NiCO3·5H2O (space group P1) / DFT-HSE06 / calculated smallest direct gap 5.86 eV